Zr2PdLi3Al2 (space group P3m1), on the lattice of Zr2PdCu3Al2 | r²SCAN | average nearest-neighbor distance 2.583 angstrom | Li-site bond length averaged over the 11 nearest neighbours 2.717 angstrom
FeGe2SeTe2 (space group C2/m, No. 12) | PBEsol (remark: doubtful: the cell's symmetry or starting geometry may have kept it from a lower structure) | average nearest-neighbor distance 2.711 angstrom
CaNbVO6 (space group Cm, No. 8), under +3% shear between [010] and [100] | r²SCAN | average nearest-neighbor distance 1.854 angstrom | minimum first-shell distance around Ca 2.315 angstrom | longest Ca bond length in the first coordination shell 2.405 angstrom
Au3Ag4 (space group Immm, No. 71), uniaxial strain ∥ [100]: +2.25%, transverse dimensions constant | r²SCAN | average nearest-neighbor distance 2.900 angstrom | minimum first-shell distance around Ag 2.895 angstrom | longest Ag bond length in the first coordination shell 2.969 angstrom
InGa4N2As3 (space group R3m, No. 160), uniaxial strain ∥ [11-20]: +2.4%, transverse dimensions constant | PBEsol | average nearest-neighbor distance 2.219 angstrom | minimum first-shell distance around Ga 1.930 angstrom | longest Ga bond length in the first coordination shell 2.476 angstrom
Li6UO6 (space group R-3m, No. 166), uniaxial strain ∥ [1-100]: +3%, transverse dimensions constant | r²SCAN | average nearest-neighbor distance 1.965 angstrom | minimum first-shell distance around U 2.099 angstrom | longest U bond length in the first coordination shell 2.105 angstrom
GaMnIr2 (space group P4/mmm, No. 123), spiral magnetic structure, 120° turn angle | PBEsol | average nearest-neighbor distance 2.604 angstrom
Rh2MnIn (space group P4/mmm, No. 123), magnetic ordering: UUD | PBEsol | average nearest-neighbor distance 2.649 angstrom
VS (space group P6_3mc, No. 186), spiral magnetic structure, 90° turn angle | PBEsol | average nearest-neighbor distance 2.294 angstrom
GdMnSi (space group P4/nmm, No. 129), ε_biax = +1% in the (100) plane, all other strains zero | PBEsol | average nearest-neighbor distance 2.577 angstrom | minimum first-shell distance around Si 2.399 angstrom | longest Si bond length in the first coordination shell 2.406 angstrom
GdCo2Ge2 (space group I4/mmm, No. 139), under +3% shear between [001] and [100] | PBEsol | average nearest-neighbor distance 2.442 angstrom | minimum first-shell distance around Gd 3.023 angstrom | longest Gd bond length in the first coordination shell 3.246 angstrom
CI2Se4 (space group Pna2_1, No. 33), lattice parameters set to CBr2Se4 values | HSE06+D3 | average nearest-neighbor distance 2.173 angstrom | mean distance between the I site and its first-shell neighbors 2.745 angstrom
Zr3Ir (space group Pm-3n, No. 223), lattice parameters set to Nb3Ir values | r²SCAN | average nearest-neighbor distance 2.649 angstrom | Zr-site bond length averaged over the 14 nearest neighbours 2.991 angstrom
ordered Ga0.2Al0.8As0.8Sb0.2 (space group Imm2, No. 44), ε_biax = +1.5% in the (001) plane, all other strains zero | HSE06 | average nearest-neighbor distance 2.511 angstrom | minimum first-shell distance around As 2.495 angstrom | longest As bond length in the first coordination shell 2.507 angstrom
ordered Si0.5Sn0.5 (space group P4_122, No. 91), under +3.6% shear between [100] and [001] | r²SCAN | average nearest-neighbor distance 2.515 angstrom | minimum first-shell distance around Sn 2.595 angstrom | longest Sn bond length in the first coordination shell 2.762 angstrom
Ta3Sb4 (space group I4/mmm, No. 139), lattice parameters set to Zr3Sb4 values | r²SCAN | average nearest-neighbor distance 2.984 angstrom | mean distance between the Ta site and its first-shell neighbors 3.229 angstrom